Al diffusion along the Σ5 (310)[001] symmetric tilt grain boundary in fcc Ir by DFT-PBEsol (remark: the same calculation in r2SCAN missed its lab check) -> Q along [001] (formation + migration) 2.78 eV, Q along [1-30] (formation + migration) 2.32 eV, change in diffusion activation energy from bulk to boundary (direction of lowest activation energy) -2.13 eV, lowest grain-boundary diffusion activation energy relative to bulk, including the segregation energy -2.36 eV
Ti diffusion along the Σ5 (310)[001] symmetric tilt grain boundary in fcc Rh by DFT-PBEsol (remark: the same calculation in r2SCAN missed its lab check; may depend on the cell's width) -> Q along [001] (formation + migration) 1.56 eV, Q along [1-30] (formation + migration) 1.60 eV, change in diffusion activation energy from bulk to boundary (direction of lowest activation energy) -2.51 eV, lowest grain-boundary diffusion activation energy relative to bulk, including the segregation energy -2.68 eV
grain-boundary diffusion of Ge along the (10-12)[1-210] symmetric tilt boundary of hcp Ru by DFT-PBEsol (remark: the same calculation in r2SCAN missed its lab check) -> Q along [1-210] (formation + migration) 3.61 eV, Q along [10-1-1] (formation + migration) 4.12 eV
Zr diffusion along the Σ5 (310)[001] symmetric tilt grain boundary in bcc Mo by RPBE (remark: the same calculation in r2SCAN missed its lab check) -> Q along [1-30] (formation + migration) 3.45 eV
Ge self-diffusion along the Σ9 (221)[1-10] symmetric tilt grain boundary in diamond-cubic Ge, charge 0 by DD-PBE0 (remark: not checked against measurements; its electronic state is unsure) -> Q along [11-4] (formation + migration) 3.08 eV
grain-boundary diffusion of F in the Σ9 (114)[1-10] symmetric tilt boundary of bcc W by DFT-PBEsol (remark: the same calculation in r2SCAN missed its lab check) -> Q along [1-10] (formation + migration) 0.87 eV, Q along [22-1] (formation + migration) 3.86 eV, change in diffusion activation energy from bulk to boundary (direction of lowest activation energy) -0.18 eV, lowest grain-boundary diffusion activation energy relative to bulk, including the segregation energy -3.44 eV
Cu diffusion along the coincidence interface of Ru(0001) with two sheets of graphene, matched at 13:16 surface cells, rotated by 13.9°, graphene strained by -1% and -1% by rev-vdW-DF2 (remark: the same calculation in r2SCAN missed its lab check; an idealized interface) -> Q along [2-1-10] (formation + migration) 3.09 eV, Q along [01-10] (formation + migration) 3.09 eV, change in diffusion activation energy from bulk to boundary (direction of lowest activation energy) -1.66 eV, lowest grain-boundary diffusion activation energy relative to bulk, including the segregation energy -2.66 eV
Zn diffusion along the coincidence-site-lattice interface between Cu(111) and β-Si3N4(0001), matched at 9:1 surface cells, rotated by 0°, Si3N4 strained by -0.3% and -0.3% by DFT-PBEsol (remark: the same calculation in r2SCAN missed its lab check; an idealized interface) -> Q along [-101] (formation + migration) 1.79 eV, Q along [1-21] (formation + migration) 1.79 eV